formula & space group & functional & mixing energy relative to InAs and GaAs in the P42/mnm structure [meV per atom] \\
\hline
InGa3As4 & Amm2 & GFN1-xTB (tight binding) & -126.4 \\